DFT results

## IrMgO4 in P21/c
GW (G₀W₀@HSE06) results
calculated band gap: 1.00 eV

## C8H10O4 in P-1
r2SCAN+rVV10 results
electrons per atom (filled shells, C 2p): 2.6
band centre from the valence band top (filled shells, C 2p): -4.76 eV
electrons per atom (filled shells, H 1s): 0.7
band centre from the valence band top (filled shells, H 1s): -5.05 eV
electrons per atom (filled shells, O 2p): 4.4
band centre from the valence band top (filled shells, O 2p): -3.46 eV

## Zn11IrY in C2/m
r2SCAN results
energy of formation: -0.27 eV per atom

## CoIr7 in Fm-3m
r2SCAN results
elastic constant (C11): 567 GPa
elastic constant (C12): 240 GPa
elastic constant (C44): 254 GPa

## PuK2RbBr6 in P21/c
HSE06 results
calculated least direct gap: 3.62 eV

## TiTaB3 in Cmcm
r2SCAN results
absorption of a small sphere in water (400 to 700 nm): 13 μm²/μm³
absorption of a small sphere in water (700 to 1350 nm): 4.8 μm²/μm³

## GaMnV6 in Pm-3
r2SCAN results
permittivity at 633 nm (ε1): -8.0
permittivity at 633 nm (ε2): 30

## AgTe2 in Pnnm
r2SCAN+rVV10 results
plasma frequency: 4.42 eV
rms Fermi velocity: 6.72 ×10⁵ m/s
resistivity times mean free path: 17.6 ×10⁻¹⁶ Ω m²
lowest plasma frequency: 3.91 eV
highest plasma frequency: 4.90 eV
resistivity times mean free path along best axis: 14.5 ×10⁻¹⁶ Ω m²

## Al2(PO4)(OH)3 in C2/m
r2SCAN results
mean Bader basin volume (Al): 3.3 Å³
mean Bader basin volume (H): 1.7 Å³
mean Bader basin volume (P): 2.7 Å³
mean Bader basin volume (O): 15.6 Å³

## Ba8AuP5 in I-4
r2SCAN+rVV10 shifted to the HSE06 gap results
refractive index at long wavelengths: 3.08
electronic permittivity: 9.46
refractive index at 589 nm: 3.87
birefringence at long wavelengths: 0.211
birefringence at 589 nm: 0.269
onset of direct absorption at 1 per μm: 1.57 eV

## AuYSi in P63/mmc
r2SCAN results
electrons per atom (filled shells, Y 4d): 2.0
band centre from the Fermi level (filled shells, Y 4d): -2.82 eV
electrons per atom (filled shells, Au 5d): 9.5
band centre from the Fermi level (filled shells, Au 5d): -5.72 eV
electrons per atom (filled shells, Si 3p): 3.4
band centre from the Fermi level (filled shells, Si 3p): -2.98 eV

## Cs6TeI2Br2 in C2/m
r2SCAN+rVV10 results
field gradient Vzz (Br): 0.99 ×10²¹ V/m²
field gradient's asymmetry (Br): 0.65
quadrupole coupling size (Br): 7.40 MHz
highest NQR line (Br): 3.95 MHz

## TaSr2O3N in Cmcm
r2SCAN results
elastic constant (C44): 104 GPa
elastic constant (C55): 65.1 GPa
elastic constant (C66): 65.5 GPa

## AgCu2NiSc4 in R-3m
r2SCAN results
permittivity at 633 nm (ε1): -2.0
permittivity at 633 nm (ε2): 6.9

## Sr3Se2O6I2 in C2
r2SCAN shifted to the HSE06 gap results
refractive index at 589 nm (at 16° from c): 1.86
refractive index at 589 nm (along b): 1.92
refractive index at 589 nm (at 20° from a): 1.94

## V3GeC in Cmcm
r2SCAN results
mean Bader charge (V): 1.05 e
mean Bader charge (Ge): -1.29 e
mean Bader charge (C): -1.85 e

## Al2Ga2Rh3 in R-3m
r2SCAN results
electrons per atom (filled shells, Al 3p): 1.9
band centre from the Fermi level (filled shells, Al 3p): -4.17 eV

## C3H10NBr in P21/m
r2SCAN+rVV10 shifted to the HSE06 gap results
refractive index at 589 nm (at 33° from c): 1.65
refractive index at 589 nm (along b): 1.65
refractive index at 589 nm (at 47° from a): 1.69

## CeCu6O8Br in Fm-3m
r2SCAN results
permittivity at 633 nm (ε1): 6.5
permittivity at 633 nm (ε2): 5.4

## SnIn2Zn2 in P2/m
r2SCAN results
reflectance (450 nm): 86 %
reflectance (550 nm): 86 %
reflectance (633 nm): 87 %
reflectance (650 nm): 87 %

## Cu3Pd3Mg2 in Pmmm
r2SCAN results
electrons per atom (filled shells, Pd 4d): 9.6
band centre from the Fermi level (filled shells, Pd 4d): -2.98 eV
electrons per atom (filled shells, Cu 3d): 9.8
band centre from the Fermi level (filled shells, Cu 3d): -2.62 eV

## CrZnKTe3 in P21/m
r2SCAN+rVV10 results
magnetisation: 0.20 T

## ZnCu5Si in Cmcm
r2SCAN results
absorption of a small sphere in water (400 to 700 nm): 17 μm²/μm³
absorption of a small sphere in water (700 to 1350 nm): 4.2 μm²/μm³

## PdAcSi3 in I4mm
r2SCAN results
electrons per atom (filled shells, Si 3p): 2.7
band centre from the Fermi level (filled shells, Si 3p): -3.85 eV